- gaseous TaCl4(OiPr)⁻, doublet, anion of: tetrachloro(isopropoxo)tantalum: ωB97X-D3(BJ) largest chlorine–tantalum–oxygen bond angle 121 °
- gaseous TaCl4(OtBu), name: (tert-butoxo)tetrachlorotantalum: ωB97X-D3(BJ) largest chlorine–tantalum–oxygen bond angle 113 °